S5Sn3Te (P31m, No. 157) by rev-vdW-DF2 (remark: doubtful: it includes the strain energy of another functional's geometry) → ΔE_f -0.42 eV/atom
Cu2Ga2Se3Te (C2, No. 5) by SevenNet-l3i5 (machine-learned potential) → G_VRH 22.40 GPa, Young's modulus (Voigt–Reuss–Hill average) 59.49 GPa, isotropic Poisson ratio (VRH) 0.328, polycrystalline longitudinal elastic wave velocity v_l 3.998 km/s, isotropic aggregate V_S 2.024 km/s, Debye temperature Θ_D from the average sound velocity 234.3 K
pyrochlore Sc2Si2O7 (Fd-3m), -3% biaxial strain in the (111) plane, other dimensions held by r2SCAN+D3(BJ)-ATM → calculated minimum vertical band gap 4.561 eV
Cd2Mg3S6Zn (Cm, No. 8) by HSE06 → ΔE_f -1.21 eV/atom
AgF6Fr2Ga (Fm-3m, No. 225), -1.5% biaxial strain in the (111) plane by HSE06+BSE → exciton binding energy (lowest direct state) 2.148 eV, n_BSE(589 nm) 1.623
CaLiSn (I4/mmm, No. 139) by PET-OMAD-S (machine-learned potential) → G_VRH 19.24 GPa, Young's modulus (Voigt–Reuss–Hill average) 48.33 GPa, single-crystal elastic constant C11 60.13 GPa, single-crystal elastic constant C12 15.70 GPa, single-crystal elastic constant C13 22.48 GPa, single-crystal elastic constant C33 56.06 GPa
Ag3SbTe4 (I-42m, No. 121) by PBEsol → single-crystal elastic constant C33 54.84 GPa, single-crystal elastic constant C44 16.53 GPa, isotropic Poisson ratio (VRH) 0.388, polycrystalline longitudinal elastic wave velocity v_l 3.173 km/s, isotropic aggregate V_S 1.358 km/s, Debye temperature Θ_D from the average sound velocity 144.0 K
InMg2N (R-3m, No. 166) by PBEsol → lowest zone-centre optic mode frequency (negative when imaginary) 46.08 cm⁻¹, phonon-limited in-plane resistivity ρ_ab at room temperature 20.70 μΩ·cm, 300 K lattice-scattering resistivity along c 144.1 μΩ·cm, electron-phonon coupling constant λ 0.615, electronic mean free path ℓ at room temperature 6.273 nm
As3Ge2HgMgP (P1, No. 1) by PBEsol → volume 24.0 Å3/atom
S4SnThTl2 (P2/m, No. 10) by r2SCAN → volume 28.2 Å3/atom
CoFeGaV (F-43m, No. 216), +0.8% biaxial strain in the (001) plane by LDA → D(E) averaged from about 0.2 eV below to about 0.2 eV above E_F 1.020 states/eV per atom, Fermi-surface average of v_F 1.390 10⁵ m/s, spin polarization around the Fermi energy 53.88 %, largest atomic spin magnetic moment 0.471 Bohr magnetons
Mo3S6Se2Sn (P3m1, No. 156) by SOGGA (remark: doubtful: it includes the strain energy of another functional's geometry) → ΔE_f -0.64 eV/atom